First-principles data

amorphous In-Ga oxide (In:Ga = 1:5), O atom (bonded to 3 Ga; 3.58 Å from the defect) at interstitial H (charge +1; as a hydroxyl; nearest metals Ga at 2.4 Å, Ga at 2.6 Å, Ga at 2.7 Å, In at 2.8 Å and In at 2.9 Å) by r2SCAN meta-GGA (remark: such values missed their lab check; a learned potential made the glass) -> quadrupole coupling C_Q of ¹⁷O 5.41 MHz, field-gradient asymmetry η 0.06
indium zinc oxide (amorphous, 5 In per 1 Zn), O atom (bonded to 4 In; 3.26 Å from the defect) at an O vacancy (charge 0; the missing O was bonded to 3 In; nearest metals In at 1.6 Å, In at 1.9 Å, In at 2.1 Å, In at 3.6 Å and In at 3.6 Å) by r2SCAN meta-GGA (remark: such values missed their lab check; a learned potential made the glass) -> quadrupole coupling C_Q of ¹⁷O 1.68 MHz, field-gradient asymmetry η 0.51
gallium zinc oxide (amorphous, 5 Ga per 1 Zn), O atom (neighbours Ga at 1.85 Å (which has 4 O), Ga at 1.92 Å (4 O), Ga at 1.97 Å (4 O); 1.42 Å from the defect) at an O vacancy (charge +2; the missing O was bonded to 3 Ga; nearest metals Ga at 2.0 Å, Ga at 2.2 Å, Ga at 2.2 Å, Ga at 3.1 Å and Ga at 3.6 Å) by HSE06 on r²SCAN geometries (remark: such values missed their lab check; a learned potential made the glass) -> quadrupole coupling C_Q of ¹⁷O 5.39 MHz, field-gradient asymmetry η 0.72
indium gallium oxide (amorphous, 1 In per 2 Ga), O atom (bonded to 1 In and 2 Ga at 1.81 to 2.08 Å), no defects, quench #8 by LAK on r²SCAN geometries (remark: such values missed their lab check; a learned potential made the glass) -> quadrupole coupling C_Q of ¹⁷O 4.30 MHz
non-crystalline In–Ga–Zn oxide with [In]:[Ga]:[Zn] = 1:4:1, O atom (bonded to 2 Ga and 1 Zn at 1.82 to 2.02 Å), no defects, quench #6 by r²SCAN with semicore states (remark: such values missed their lab check; a learned potential made the glass) -> quadrupole coupling C_Q of ¹⁷O 4.92 MHz
indium gallium oxide (amorphous, 2 In per 1 Ga), O atom (bonded to 3 In and 1 Ga; 2.75 Å from the defect) at an O vacancy (charge +2; the missing O was bonded to 2 In and 1 Ga; nearest metals Ga at 2.0 Å, In at 2.3 Å, In at 2.5 Å, Ga at 2.7 Å and In at 3.0 Å) by LAK on r²SCAN geometries (remark: such values missed their lab check; a learned potential made the glass; the sign means little, as η is near 1) -> quadrupole coupling C_Q of ¹⁷O 2.47 MHz
gallium zinc oxide (amorphous, 2 Ga per 1 Zn), O atom (bonded to 3 Ga and 1 Zn at 1.89 to 2.41 Å), no defects, quench #7 by LAK on r²SCAN geometries (remark: such values missed their lab check; a learned potential made the glass) -> quadrupole coupling C_Q of ¹⁷O 3.28 MHz
non-crystalline In–Ga–Zn oxide with [In]:[Ga]:[Zn] = 3:2:1, O atom (bonded to 3 In; 3.87 Å from the defect) at interstitial H (charge -1; as H on metal; nearest metals Zn at 1.7 Å, Zn at 1.8 Å, Ga at 3.1 Å, Zn at 3.1 Å and Ga at 3.2 Å) by r2SCAN meta-GGA (remark: such values missed their lab check; a learned potential made the glass; usually not the lowest form at this charge) -> quadrupole coupling C_Q of ¹⁷O 5.75 MHz, field-gradient asymmetry η 0.39